Computed values

compound; symmetry; functional; Nb–O nearest-neighbor distance [Å]; Sr–O nearest-neighbor distance [Å]; K–O nearest-neighbor distance [Å]
KSr2NbO5; Immm; r²SCAN; 2.00; 2.45; 3.04